First-principles data

When wurtzite ZnO doped with Ga (4.17% of cation sites), charge-compensated by cation vacancies (2.08% of cation sites) (zero external stress, random alloy modelled by one Zn45Ga2O48 SQS) is calculated with DFT (LDA) (remark: not checked against measurements), the piezoelectrically stiffened longitudinal sound velocity along the c axis is 6.38 km s⁻¹.

When wurtzite ZnO with Na on 4.17% of the cation sites and In on 4.17% of the cation sites (stress-free, one quasi-random Zn44Na2In2O48 cell) is calculated with DFT-HSE06 (remark: not checked against measurements), the piezoelectrically stiffened longitudinal sound velocity along the c axis is 6.24 km s⁻¹.

We ran r2SCAN+rVV10 on wurtzite Zn0.67Mg0.33O doped with Y (8.33% of cation sites), charge-compensated by cation vacancies (4.17% of cation sites) (zero external stress, random alloy modelled by one Zn26Mg16Y4O48 SQS) (remark: not checked against measurements) and found that its piezoelectrically stiffened longitudinal sound velocity along the c axis is 6.42 km s⁻¹.

When Mg and Sn co-doped wurtzite AlN (25% and 25% of cation sites, respectively) (zero external stress, random alloy modelled by one Al24Mg12Sn12N48 SQS) is calculated with DFT (LDA), the piezoelectrically stiffened longitudinal sound velocity along the c axis is 8.22 km s⁻¹.

We ran r2SCAN+rVV10 on wurtzite AlN doped with 50% In on the cation sites (zero external stress, random alloy modelled by one Al24In24N48 SQS) and found that its piezoelectrically stiffened longitudinal sound velocity along the c axis is 7.58 km s⁻¹.

We ran DFT-r2SCAN on wurtzite ZnO doped with 16.7% Mg on the cation sites ((0001)-oriented film at +3% biaxial strain, single Zn40Mg8O48 special quasirandom structure) (remark: not checked against measurements) and found that its piezoelectrically stiffened longitudinal sound velocity along the c axis is 5.99 km s⁻¹.

When Zn and Zr co-doped wurtzite Al0.75Sc0.25N (8.33% and 8.33% of cation sites, respectively) (zero external stress, random alloy modelled by one Al28Sc12Zr4Zn4N48 SQS) is calculated with DFT (LDA), the piezoelectrically stiffened longitudinal sound velocity along the c axis is 7.98 km s⁻¹.

When Ca and Zr co-doped wurtzite AlN (8.33% and 8.33% of cation sites, respectively) (zero external stress, random alloy modelled by one Al40Ca4Zr4N48 SQS) is calculated with DFT (LDA), the piezoelectrically stiffened longitudinal sound velocity along the c axis is 9.30 km s⁻¹.

We ran DFT-PBEsol on Li and Al co-doped wurtzite ZnO (4.17% and 4.17% of cation sites, respectively) (zero external stress, random alloy modelled by one Zn44Li2Al2O48 SQS) (remark: not checked against measurements) and found that its piezoelectrically stiffened longitudinal sound velocity along the c axis is 6.37 km s⁻¹.

We ran r2SCAN+rVV10 on wurtzite GaN doped with 20.8% B on the cation sites (zero external stress, random alloy modelled by one Ga38B10N48 SQS) (remark: not checked against measurements) and found that its piezoelectrically stiffened longitudinal sound velocity along the c axis is 8.40 km s⁻¹.

When wurtzite ZnO with Cd on 16.7% of the cation sites (stress-free, one quasi-random Zn40Cd8O48 cell) is calculated with DFT-HSE06 (remark: not checked against measurements), the piezoelectrically stiffened longitudinal sound velocity along the c axis is 6.02 km s⁻¹.

We ran DFT-r2SCAN on Mg and Ta co-doped wurtzite AlN (25% and 12.5% of cation sites, respectively) ((0001)-oriented film at 0% biaxial strain, single Al30Mg12Ta6N48 special quasirandom structure) (remark: not checked against measurements) and found that its piezoelectrically stiffened longitudinal sound velocity along the c axis is 7.93 km s⁻¹.

We ran DFT-r2SCAN on wurtzite ZnO doped with 8.33% Ca on the cation sites (zero external stress, random alloy modelled by one Zn44Ca4O48 SQS) (remark: not checked against measurements) and found that its piezoelectrically stiffened longitudinal sound velocity along the c axis is 6.22 km s⁻¹.

When wurtzite AlN doped with 16.7% Y on the cation sites (zero external stress, random alloy modelled by one Al40Y8N48 SQS) is calculated with DFT-PBEsol, the piezoelectrically stiffened longitudinal sound velocity along the c axis is 8.97 km s⁻¹.

When Li and Nb co-doped wurtzite GaN (4.17% and 4.17% of cation sites, respectively) (zero external stress, random alloy modelled by one Ga44Li2Nb2N48 SQS) is calculated with DFT-r2SCAN (remark: not checked against measurements), the piezoelectrically stiffened longitudinal sound velocity along the c axis is 7.80 km s⁻¹.

When wurtzite GaN with Ca on 25% of the cation sites and Si on 25% of the cation sites (stress-free, one quasi-random Ga24Ca12Si12N48 cell) is calculated with r2SCAN+rVV10 (remark: not checked against measurements), the piezoelectrically stiffened longitudinal sound velocity along the c axis is 7.74 km s⁻¹.

When wurtzite-type AlN with In substituting 8.33% of the cations in c-axis-oriented columns (supercell of Al44In4N48, σij = 0 for all components) is calculated with DFT (LDA), the piezoelectrically stiffened longitudinal sound velocity along the c axis is 10.18 km s⁻¹.

When wurtzite AlN co-doped with Si on 8.33% of cation sites and C on 8.33% of anion sites (zero external stress, random alloy modelled by one Al44Si4C4N44 SQS) is calculated with DFT-HSE06, the piezoelectrically stiffened longitudinal sound velocity along the c axis is 11.16 km s⁻¹.

We ran r2SCAN+rVV10 on wurtzite AlN doped with 33.3% La on the cation sites (zero external stress, random alloy modelled by one Al32La16N48 SQS) and found that its piezoelectrically stiffened longitudinal sound velocity along the c axis is 7.12 km s⁻¹.

When wurtzite AlN doped with 83.3% Ga on the cation sites (zero external stress, random alloy modelled by one Ga40Al8N48 SQS) is calculated with r2SCAN+rVV10, the piezoelectrically stiffened longitudinal sound velocity along the c axis is 8.52 km s⁻¹.

When Zn and Hf co-doped wurtzite AlN (16.7% and 16.7% of cation sites, respectively) ((0001)-oriented film at +2% biaxial strain, single Al32Zn8Hf8N48 special quasirandom structure) is calculated with r2SCAN+rVV10 (remark: not checked against measurements), the piezoelectrically stiffened longitudinal sound velocity along the c axis is 7.29 km s⁻¹.

We ran DFT (LDA) on wurtzite Al0.67Sc0.33N doped with 16.7% Y on the cation sites ((0001)-oriented film at 0% biaxial strain, single Al24Sc16Y8N48 special quasirandom structure) (remark: not checked against measurements) and found that its piezoelectrically stiffened longitudinal sound velocity along the c axis is 7.61 km s⁻¹.

We ran DFT-PBEsol on Li and Hf co-doped wurtzite AlN (2.08% and 4.17% of cation sites, respectively) (zero external stress, random alloy modelled by one Al45Hf2LiN48 SQS) and found that its piezoelectrically stiffened longitudinal sound velocity along the c axis is 9.73 km s⁻¹.

We ran DFT-r2SCAN on wurtzite GaN with B on 16.7% of the cation sites ((0001) film at -1% biaxial strain, one quasi-random Ga40B8N48 cell) (remark: not checked against measurements) and found that its piezoelectrically stiffened longitudinal sound velocity along the c axis is 8.36 km s⁻¹.

When wurtzite GaN doped with 8.33% In on the cation sites ((0001)-oriented film at +3% biaxial strain, single Ga44In4N48 special quasirandom structure) is calculated with DFT-PBEsol (remark: not checked against measurements), the piezoelectrically stiffened longitudinal sound velocity along the c axis is 7.31 km s⁻¹.

When wurtzite AlN with B on 12.5% of the cation sites and Y on 12.5% of the cation sites (stress-free, one quasi-random Al36B6Y6N48 cell) is calculated with DFT (LDA), the piezoelectrically stiffened longitudinal sound velocity along the c axis is 9.28 km s⁻¹.

When wurtzite Al0.67Sc0.33N doped with Hf (18.8% of cation sites), charge-compensated by cation vacancies (6.25% of cation sites) (zero external stress, random alloy modelled by one Al20Sc16Hf9N48 SQS) is calculated with r2SCAN+rVV10, the piezoelectrically stiffened longitudinal sound velocity along the c axis is 6.65 km s⁻¹.

When Mg and Hf co-doped wurtzite AlN (4.17% and 4.17% of cation sites, respectively) (zero external stress, random alloy modelled by one Al44Mg2Hf2N48 SQS) is calculated with DFT (LDA), the piezoelectrically stiffened longitudinal sound velocity along the c axis is 9.88 km s⁻¹.

We ran r2SCAN+rVV10 on hexagonal wurtzite ZnO (film orientation (0001), biaxial strain ε = +3%) (remark: not checked against measurements) and found that its piezoelectrically stiffened longitudinal sound velocity along the c axis is 5.90 km s⁻¹.

We ran r2SCAN+rVV10 on wurtzite AlN with Gd on 25% of the cation sites (stress-free, one quasi-random Al36Gd12N48 cell) and found that its piezoelectrically stiffened longitudinal sound velocity along the c axis is 7.68 km s⁻¹.

When wurtzite Al0.75Sc0.25N doped with 8.33% B on the cation sites ((0001)-oriented film at -3% biaxial strain, single Al32Sc12B4N48 special quasirandom structure) is calculated with DFT-r2SCAN (remark: not checked against measurements), the piezoelectrically stiffened longitudinal sound velocity along the c axis is 9.96 km s⁻¹.

We ran DFT-r2SCAN on wurtzite AlN with Mg on 8.33% of the cation sites and Hf on 8.33% of the cation sites ((0001) film at -2% biaxial strain, one quasi-random Al40Mg4Hf4N48 cell) (remark: not checked against measurements) and found that its piezoelectrically stiffened longitudinal sound velocity along the c axis is 9.57 km s⁻¹.